{"compound": "bare (0001) face of ruthenium", "system": "reaction Ru(acac)2(CO)2 → Ru(acac)2(CO)* + CO* (Ru(acac)2(CO)2 = bis(acetylacetonato)dicarbonylruthenium) at a full inhibitor layer of acetic acid (bound by AcOH → C2H3O2* + ½ H2; 7.6 per nm²), supercell area of 1.57 nm²", "method": "optB88-vdW//r2SCAN+rVV10", "remark": "not checked against measurements; from a constrained structure, not a true saddle; its electronic state is in doubt; the inhibitors move aside, over an unknown barrier", "apparent barrier (transition state vs. separated reactants) [eV]": 5.19, "ΔE‡ (from the adsorbed state) [eV]": 5.90, "shift of the transition-state energy by the inhibitor, inhibited less uninhibited surface, each at its best site [eV]": 8.06}
{"compound": "bare (110) face of tungsten", "system": "H2 adsorbed on a full inhibitor layer of aniline (bound by aniline → C6H6N* + ½ H2; 2.7 per nm²), supercell area of 1.48 nm²", "method": "transition-state theory on rev-vdW-DF2//r2SCAN+rVV10", "remark": "r2SCAN+rVV10 missed its lab check on layers' densities and losses", "log10 of the rate coefficient for molecular desorption in s⁻¹ at 150 °C": 12.8, "log10 of the rate coefficient for molecular desorption in s⁻¹ at 250 °C": 12.8, "log10 of the rate coefficient for molecular desorption in s⁻¹ at 350 °C": 12.7, "log10 of the rate coefficient for molecular desorption in s⁻¹ at 450 °C": 12.7}
{"compound": "bare (111) face of copper", "system": "reaction HfCp(NMe2)3 → Hf(C5H5)(NMe2)2* + NMe2* (HfCp(NMe2)3 = (cyclopentadienyl)tris(dimethylamido)hafnium) at a full inhibitor layer of isopropanol (bound by iPrOH → C3H7O* + ½ H2; 3.4 per nm²), less one molecule per cell,, 10 Pa gas pressure, 1.48 nm² cell", "method": "transition-state theory on r2SCAN+rVV10", "remark": "not checked against measurements; a lower path may exist; the inhibitors move aside, over an unknown barrier; with estimated vibrations", "base-10 logarithm of the Arrhenius A factor for reaction from the adsorbed precursor state in s⁻¹ at 250 °C": 9.8, "log10 of the rate constant from the adsorbed state in s⁻¹ at 250 °C": -13.6}
{"compound": "wurtzite CoO(0001) with 5.7 bridging OH per nm² (a model of cobalt's native oxide), carrying the product of MoOF4 → MoOF3* + F*", "system": "H2 adsorbed, 10 Pa gas pressure, 1.40 nm² cell", "method": "transition-state theory on r2SCAN+rVV10", "remark": "not checked against measurements; the precursor's own reaction is doubtful", "lg θeq for molecular adsorption at 250 °C, with no reactions considered": -7.6}
{"compound": "amorphous SiO2 with 4.1 OH per nm²", "system": "reaction O-H* + AlH3(NMe3) → O-AlH2(NMe3)* + H2 (AlH3(NMe3) = trihydrido(trimethylamine)aluminium), 1.45 nm² cell, gas at 10 Pa", "method": "transition-state theory on HSE06-D3(BJ)//r2SCAN+rVV10", "remark": "r2SCAN+rVV10 missed its lab check on sticking probabilities; one patch of a glass that a learned potential made; the slab has a lower form", "activation energy for reaction out of the adsorbed state from the Arrhenius equation at 250 °C [eV]": 0.43, "log10 of the rate constant from the adsorbed state in s⁻¹ at 250 °C": 7.7, "log kb (base 10, backward reaction, s⁻¹) at 250 °C": -5.0, "log10 γ (γ = reaction probability per collision) at 250 °C": 0.0}
{"compound": "β-Si3N4(0001) surface terminated with 6.0 Si-H and 6.0 NH groups per nm²", "system": "reaction Si-H* + RuCp2 → Si-Ru(C5H5)* + CpH (RuCp2 = bis(cyclopentadienyl)ruthenium), supercell area of 1.50 nm²", "method": "rev-vdW-DF2//r2SCAN+rVV10", "remark": "not checked against measurements", "energy change of reaction from isolated reactants to adsorbed products [eV]": 1.46, "ΔE, separated reactants → separated products [eV]": 1.91, "gaseous product desorption energy [eV]": 0.44}
{"compound": "a-HfO2 with 6.7 F/nm²", "system": "tricarbonyl(trimethylenemethane)ruthenium adsorbed, supercell area of 1.19 nm²", "method": "r2SCAN+rVV10", "remark": "not checked against measurements; one patch of a glass that a learned potential made; the slab has a lower form", "molecular E_ads, negative for exothermic adsorption [eV]": -1.08}
{"compound": "clean TiN(100) surface", "system": "bis(ethylcyclopentadienyl)ruthenium adsorbed on a full inhibitor layer of phenylphosphonic acid (bound by PhPO3H2 → PC6H6O3* + ½ H2; 4.5 per nm²), less one molecule per cell,, supercell area of 1.78 nm²", "method": "optB88-vdW//r2SCAN+rVV10", "remark": "not checked against measurements", "molecular E_ads, negative for exothermic adsorption [eV]": -0.94}
{"compound": "bare NiAl(110)", "system": "MoO2Cl2 adsorbed on a full inhibitor layer of aniline (bound by aniline → C6H6N* + ½ H2; 4.3 per nm²), less one molecule per cell,, 0.92 nm² cell", "method": "transition-state theory on r2SCAN+rVV10", "remark": "not checked against measurements; with estimated vibrations", "Arrhenius parameter Ea of molecular desorption at 400 °C [eV]": 2.29, "log10 A (s⁻¹), molecular desorption, 400 °C": 18.4, "log10 of the rate coefficient for molecular desorption in s⁻¹ at 250 °C": -3.7, "log10 of the rate coefficient for molecular desorption in s⁻¹ at 400 °C": 1.3, "log10 of the rate coefficient for molecular desorption in s⁻¹ at 550 °C": 4.4}
{"compound": "bare Mo(110)", "system": "reaction Si(OH)(OtBu)3 → Si(OtBu)3* + OH* (Si(OH)(OtBu)3 = tris(tert-butoxy)(hydroxy)silane) at a full inhibitor layer of butanethiol (bound by BuSH → C4H9S* + ½ H2; 5.9 per nm²), 1.54 nm² cell, gas at 10 Pa", "method": "transition-state theory on optB88-vdW//r2SCAN+rVV10", "remark": "not checked against measurements; a structure isn't fully relaxed; a surface atom is drawn up, over an unknown barrier; from a constrained structure, not a true saddle; with estimated vibrations", "log10 of the rate constant from the adsorbed state in s⁻¹ at 250 °C": -75.3}